First-principles data

AlCuSTe in I2_12_12_1, Si_Al, substitution level 1/8 / PBEsol / substitution energy E_sub: 2.07 eV
Fe2ScBa3O9 in P-3m1, v_Ba^0 (site 2 of 2), 30-atom supercell, elemental reference states / rMS-RPBEl (remark: doubtful: it includes the strain energy of another functional's geometry) / defect formation enthalpy ΔHf: 7.45 eV
Rh3CoAs4P4 in P1 / r²SCAN / computed bandgap: 0.43 eV
ThOPo in P4/nmm, I_Po, substitution level 1/8 / HSE06 (remark: doubtful: it includes the strain energy of another functional's geometry) / substitution energy E_sub: 0.42 eV
tungsten dinitride in Fd-3m, Nb_W, substitution level 1/8 / PBEsol (remark: doubtful) / net spin magnetization integrated over the cell: 0.142 μB / largest atomic spin magnetic moment: 0.012 μB
tetragonal CeC2 in I4/mmm, (110) surface, 13.1 Å film / HSE06 / work function: 2.47 eV; vs lab value: CeC2 (I4/mmm): work function = 2.49 eV
Sn2Si5 in P1, B substituting for Si (site 10 of 10), 1 in 20 / PBEsol (remark: doubtful) / substitution energy E_sub: 0.50 eV
AlGa4P5 in R3m, (11-20) surface plane, film thickness 7.7 Å / r²SCAN / mean NN distance: 2.330 Å / extent of the slab's atomic coordinates along the surface normal: 6.200 Å / minimum nearest-neighbour distance: 2.315 Å
PdRhHf4 in Cmmm, (100) surface plane, film thickness 6.9 Å / r²SCAN / electronic DOS in a window of about ±0.2 eV centered on the Fermi energy: 0.902 states/eV per atom
In2SrN2 in P6_3/mmc / PET-MAD-S 1.6+D3(BJ) (machine-learned potential) (remark: without LO-TO splitting) / top zone-centre optical mode: 517 cm⁻¹
Ni2Nb in I4/mmm / PBEsol / E_form: -0.27 eV/atom
α-TeVO4 in P21/c, (001) surface, 12.1 Å film / PBEsol / largest atomic spin magnetic moment: 0.855 μB